DFT results

## thallium indium selenide (TlInSe2) (space group P2/m)
r2SCAN+rVV10 results
energy above competing phases: 40 meV/atom

## magnesium beryllium fluoride (MgBeF4) (space group Cmcm)
r2SCAN+rVV10 results
energy above competing phases: 33 meV/atom

## Li2Mg4Hf9N14 (space group P-3m1)
r2SCAN+rVV10 results
energy above competing phases: 16 meV/atom
cohesive energy: 6.51 eV/atom
states at Fermi level: 0.06 per eV per atom

## Na2Sr2Ti4VSi2O20P (space group C2)
r2SCAN results
energy above competing phases: 14 meV/atom
cohesive energy: 6.15 eV/atom